Calculations on the (211) face of ordered W0.75Mo0.25 [No. 225] with r2SCAN yield an electron work function of 4.23 eV. With r²SCAN+rVV10, we obtain for the (100) face of ordered In0.5Al0.5Se [No. 140] an electron work function of 5.20 eV. With PBEsol, we obtain for the (211) face of L12 Rh3Ta an electron work function of 4.58 eV. Calculations on the (331) face of D03 AlCu3 with r2SCAN yield an electron work function of 4.61 eV.